Computed values

| crystal | symmetry | case | functional | remark | EA [eV] |
|---|---|---|---|---|---|
| NaAcPo2 | R-3m | (10-10) surface, 8.3 Å film | DFT-r2SCAN | - | 3.00 |
| aluminum thiophosphate | C2/m | two-dimensional crystal, 1-layer | rVV10 | - | 4.34 |
| CaZnSi(11-20) surface | P6_3/mmc | 8.4 Å thick film | DFT-PBEsol | - | 3.44 |
| indium tantalate(001) surface | C2/m | 13.2 Å thick film | r2SCAN+D3(BJ) | - | 5.67 |
| Sn3Ge2Si(100) surface | I-4m2 | 8.6-Å-thick slab passivated with hydrogen | r2SCAN+D3(BJ) | - | 3.47 |
| BeZn3S4(100) surface | I-42m | 7.8 Å thick film | DFT-PBEsol | - | 5.14 |
| Mg2Nb2O7(110) surface | C2/m | 10.4 Å thick film | r2SCAN+SOC | - | 3.77 |
| ordered InAs0.8Sb0.2(100) surface | Imm2 | 4.4 Å thick film | DFT-r2SCAN | - | 3.53 |
| MnSn4Te5 | I4 | (110) surface, 13.8 Å film | DFT-r2SCAN | not the ground state | 3.81 |
| bismuth selenobromide | - | neutral V_Se center in a sheet, simulation box of 36 atoms | HSE12s | doubtful | 4.90 |
| CsAlTe2(001) surface | C2/c | 11.9 Å thick film | DFT-r2SCAN | - | 2.54 |
| Cd5OS4(100) surface | I-4m2 | 6.1 Å thick film | DFT-HSE06 | doubtful: the cells may differ in a second way, such as a distortion that only some of them made, so their differences needn't come from the stated change | 4.13 |